Computed values

We ran RPBE on r2SCAN geometries on In on Al's site in Ni2Al3 (P-3m1) (the lowest of the inequivalent sites) (remark: not checked against measurements) and found that its heat of solution of indium (references: bulk In and bulk Al) is 1.06 eV.